Crystal; System; Functional; Remark; Oxygen-17 quadrupolar coupling C_Q [MHz]
amorphous-phase InGaZnO4; "O atom (bonded to 1 In, 1 Ga and 1 Zn; 3.01 Å from the defect) at an O vacancy (charge 0; the missing O was bonded to 3 In and 1 Ga; nearest metals Ga at 1.4 Å, In at 1.9 Å, In at 2.2 Å, In at 2.6 Å and Ga at 3.4 Å)"; LAK on r2SCAN geometries; "such values missed their lab check; a learned potential made the glass"; 5.57